Computed values

[r2SCAN] Ca₅Ge₃ (I4/mcm, #140), neutral calcium vacancy (V_Ca) (5-fold site), 32-atom cell (remark: doubtful: the average over energy may be far from the value at the Fermi level itself, and can even change the other way): electronic density of states near the Fermi level (within about 0.4 eV) = 0.499 states/eV per atom